When NbSi2 (P6222) is measured, the work function is 4.2 eV. r2SCAN predicts that the (105) surface plane of C11b NbSi2 [I4/mmm, no. 139] has a vacuum work function of 4.3 eV.
r2SCAN gives the (112) surface plane of LiRhPdSb [P4/nmm, no. 129] a vacuum work function of 4.2 eV.
r2SCAN gives the (211) surface plane of Nb12GaGe3 [Fm-3, no. 202] a vacuum work function of 3.8 eV.
r²SCAN+rVV10 gives the (013) surface plane of La2RuN3 [Immm, no. 71] a vacuum work function of 3.6 eV.
r2SCAN predicts that the (20-21) surface of PtPb [P63/mmc] has a vacuum work function of 4.2 eV.
r2SCAN gives the (0001) surface plane of Y2NBr2 [P-3m1, no. 164] a vacuum work function of 4.1 eV.
Measurements on VSi2 (P6222) find a work function of 3.2 eV (298 K). r2SCAN predicts that the (111) surface plane of VSi2 [Ccce, no. 68] has a vacuum work function of 4.4 eV.
r2SCAN predicts that the (210) surface plane of TaWReBe [F-43m, no. 216] has a vacuum work function of 4.0 eV.